Computed values

Within DFT (r2SCAN), B2 HfCo is found to have an atomisation energy per atom of 5.99 eV atom⁻¹.

CsSc(SeO3)2 [Pnma] was studied in DFT (r2SCAN), where its atomisation energy per atom equals 4.56 eV atom⁻¹.